Computed values

Cs3AuI2 (I4/mmm) by r²SCAN → electron band mass 0.58 mₑ
Sc2SbAsO6 (R3m) by PBEsol → electron band mass 0.77 mₑ
Li3PSSe3 (No. 8) by PBEsol → electron band mass 1.20 mₑ
Zn2SiS4 (Fd-3m) by PBEsol → electron band mass 0.17 mₑ